Simulation summary

amorphous In-Zn oxide (In:Zn = 1:1), In atom (bonded to 5 O at 2.07 to 2.25 Å), defect-free, quenched sample 4 / HSE06 on r2SCAN geometries (remark: such values missed their lab check, which had only other elements; a learned potential made the glass) / ¹¹⁵In nuclear quadrupole coupling constant (C_Q) 191 MHz
amorphous In-Ga-Zn oxide (In:Ga:Zn = 1:1:4), In atom (bonded to 5 O; 2.91 Å from the defect) at interstitial H (charge -1; as H on metal; nearest metals Zn at 1.7 Å, In at 1.9 Å, Zn at 2.5 Å, In at 2.9 Å and Zn at 3.2 Å) / LAK on r2SCAN geometries (remark: such values missed their lab check, which had only other elements; a learned potential made the glass; usually not the lowest form at this charge) / ¹¹⁵In nuclear quadrupole coupling constant (C_Q) 101 MHz
a-InGaZnO4 (cooling rate 270 K/ps), In atom (bonded to 6 O at 2.09 to 2.35 Å), melt-quench model no. 6, without defects / HSE06 on r2SCAN geometries (remark: such values missed their lab check, which had only other elements; a learned potential made the glass) / ¹¹⁵In nuclear quadrupole coupling constant (C_Q) 223 MHz
amorphous In-Ga-Zn-O (In:Ga:Zn = 5:1:3), In atom (with a share of the trapped electrons; neighbours O at 2.22, 2.27, 2.29, 2.31 and 2.31 Å; nearest metal Zn at 2.68 Å; 4.77 Å from the defect) at interstitial H (charge -1; as a hydroxyl; nearest metals Zn at 2.4 Å, Zn at 2.4 Å, In at 2.7 Å, In at 2.7 Å and Ga at 2.7 Å) / r2SCAN (remark: such values missed their lab check, which had only other elements; a learned potential made the glass; it may ionize in a larger cell; metals trap two of the electrons, and in HSE06 such forms are almost never as stable as charge +1) / ¹¹⁵In nuclear quadrupole coupling constant (C_Q) 224 MHz / asymmetry parameter η of the electric field gradient tensor 0.73